DFT results

r2SCAN+rVV10 predicts that Tl2PaU2Se6 (C2/m) has an electrons per atom (filled shells, U 6d) of 2.0, an electrons per atom (filled shells, U 5f) of 3.1, a band centre from the valence band top (filled shells, U 5f) of -0.47 eV, an electrons per atom (filled shells, Se 4p) of 4.4 and a band centre from the valence band top (filled shells, Se 4p) of -3.25 eV.